* TiNb2Au9 (P-3m1): rVV10 (remark: doubtful: it includes the strain energy of another functional's geometry) formation energy 0.15 eV per atom
* Rb₂MgGeTe₄ (I4̄2m, no. 121): r²SCAN volume 35.9 Å³ per atom
* ordered Cd₀.₂₅Zn₀.₅Hg₀.₂₅Se₀.₂₅Te₀.₇₅ (Cm, no. 8), +2% biaxial strain in the (001) plane, other dimensions held: HSE lowest optical phonon at the zone centre (negative if imaginary) 27.33 cm⁻¹
* MgNiZn (Imma, no. 74): GGA-PBEsol formation energy -0.27 eV per atom
* Pt₂Te (P6₃/mmc, no. 194): BEEF-vdW calculated band gap 0.00 eV
* PdCu (C2/m, no. 12), on the lattice of PdAu: GGA-PBEsol (remark: without LO-TO splitting) highest zone-center phonon frequency 141 cm⁻¹
* NiAu₂Si (I4/mmm, no. 139): LDA (VWN) calculated band gap 0.00 eV
* GaVO₄ (I4̄, no. 82), at 2 GPa: GGA-PBEsol (remark: without LO-TO splitting) highest zone-center phonon frequency 928 cm⁻¹
* ZnZr2Ti (P4/mmm): GGA-PBEsol (remark: doubtful: it relaxed to a cell whose proportions differ from the given one's by over 8%) elastic constant C13 100.8 GPa, elastic constant C33 132.2 GPa, elastic constant C44 66.60 GPa, Drude plasma energy (mean over directions) 4.211 eV, Drude plasma energy (in the basal plane) 4.605 eV, Drude plasma energy (along c) 3.284 eV
* MgWSe₄ (C2/c, no. 15): HSE12 calculated smallest direct gap 0.947 eV
* MgTlInSnS₄ (I222, no. 23): PET-OMAD-S (machine-learned potential) volume 23.9 Å³ per atom
* Zn2Cd3SSe4 (Imm2): Stillinger-Weber (force field) (remark: without LO-TO splitting) highest zone-center phonon frequency 365 cm⁻¹